According to r²SCAN, W at the Ba position in rhombohedral TiBaO<sub>3</sub> has a Bader charge of the W atom in charge state +4 of 3.02 e, a Bader charge of the W atom in charge state +3 of 2.67 e and a Bader charge of the W atom in charge state +2 of 2.20 e.